compound  space group  case  theory  remark  result
HfIr2Zn  Fm-3m  -  hybrid DFT (HSE06)  doubtful  density of states within about 0.4 eV of the Fermi level 0.088 states/eV per atom
CaPd2Au4  I4/mmm  Zn substituting for Au, 1 in 16  DFT (r2SCAN)  -  density of states within about 0.4 eV of the Fermi level 0.316 states/eV per atom
Sn$_2$Ir$_2$Zn  No. 164  -  r2SCAN+SOC  -  density of states within about 0.4 eV of the Fermi level 0.392 states/eV per atom
V$_3$B$_2$  No. 127  point defect Cd$_\text{V}$ (12-fold site), on 1 of 18 sublattice sites  hybrid DFT (HSE06)  -  density of states within about 0.4 eV of the Fermi level 0.268 states/eV per atom
Al$_3$ZnScHf  No. 160  -  LAK  -  density of states within about 0.4 eV of the Fermi level 0.540 states/eV per atom
YLa$_2$Mg  No. 99  -  hybrid DFT (HSE06)  -  density of states within about 0.4 eV of the Fermi level 1.086 states/eV per atom
SrLaPt2P2  P-3m1  neutral Pt vacancy, 24-atom cell  MS1  -  density of states within about 0.4 eV of the Fermi level 0.281 states/eV per atom
HfSi$_2$  No. 15  point defect Ag$_\text{Hf}$, on 1 of 10 sublattice sites  DFT (r2SCAN)  -  density of states within about 0.4 eV of the Fermi level 0.212 states/eV per atom
Rh$_3$MgCa$_2$  No. 194  -  DFT-PBEsol  -  density of states within about 0.4 eV of the Fermi level 0.885 states/eV per atom; shear modulus (Hill average) 30.13 GPa; Young's modulus (Hill average) 82.18 GPa; elastic constant C11 169.0 GPa; elastic constant C12 89.18 GPa; elastic constant C13 58.44 GPa
Ti2AlC MAX phase  P63/mmc  Cr substituting for Ti, 1 in 16  r2SCAN+rVV10  -  density of states within about 0.4 eV of the Fermi level 0.395 states/eV per atom
Sn$_2$Si$_4$C$_3$Ge$_3$  No. 1  neutral point defect V$_\text{Si}$ (site 4 of 4), 24-atom host supercell  vdW-DF2  -  density of states within about 0.4 eV of the Fermi level 0.179 states/eV per atom
Ni$_8$Zr$_3$Mg  No. 8  neutral point defect Mg$_\text{Ni}$ (site 4 of 4), 36-atom host supercell  DFT-PBEsol  doubtful: it relaxed to a cell whose proportions differ from the given one's by over 8%  density of states within about 0.4 eV of the Fermi level 0.777 states/eV per atom
Bi$_4$ZnRh  No. 123  -  optB88-vdW  doubtful  density of states within about 0.4 eV of the Fermi level 0.432 states/eV per atom
TiHfSb  No. 129  neutral point defect Hf$_\text{Sb}$, 24-atom host supercell  v2-sregTM  -  density of states within about 0.4 eV of the Fermi level 0.805 states/eV per atom
CuAl7  P1  neutral Cu vacancy, 32-atom cell  DFT (LDA)  -  density of states within about 0.4 eV of the Fermi level 0.361 states/eV per atom
GdAgCu4  F-43m  Li substituting for Cu, 1 in 16  optPBE-vdW  -  density of states within about 0.4 eV of the Fermi level 0.515 states/eV per atom; spin polarisation near the Fermi level -16.99 %; net spin moment of the cell 28.72 μB; largest spin moment on one atom 6.806 μB